Computed values

1. monolayer of SnS-type Pb2SeTe whose upper sublayer holds Pb and Se and whose lower sublayer holds Pb and Te, coherent reversal path at constant lattice: r²SCAN+rVV10 (remark: not checked against measurements) polarization switching barrier 5.50 meV per 4-atom cell
2. single-layer SnS-type SnGeTe2 with upper Ge/Te and lower Sn/Te atoms, coherent reversal path at constant lattice: PBEsol (remark: not checked against measurements) polarization switching barrier 13.67 meV per 4-atom cell
3. 2D SnTe (monolayer, SnS prototype), at +2% strain along the zigzag axis with the other axis held, uniform polarization reversal at fixed lattice: HSE06 on r²SCAN+rVV10 geometries (remark: not checked against measurements; not at this method's own saddle) polarization switching barrier 5.69 meV per 4-atom cell